* bare, unpassivated (110) RuAl, surface Ru atom (bonded to 6 Al and 4 Ru, and to C and Ru of the adsorbate; 0.1 Å above the adsorbate-free surface's top heavy atom) beside reacted RuCp2 (split into C10H9Ru (on Al and Ru) and H (on Ru)), coverage 1.00 per nm²: r²SCAN ΔSCF on r²SCAN+rVV10 geometries (remark: its lab check passed, but had no case like this; other products may be lower) core-level Ru 3d5/2 binding-energy shift (relative to the substrate's own line) 0.14 eV, initial-state part of the Ru 3d5/2 shift (relative to the substrate's own line) 0.23 eV, final-state (screening) part of the Ru 3d5/2 shift (relative to the substrate's own line) -0.09 eV